DFT results

Compound  Symmetry  Case  Theory  Calculated direct band gap [eV]
cesium indium chloride (Cs2InCl5)  P4/mmm, no. 123  uniaxial strain ε = +1% along [100]  AM05  3.083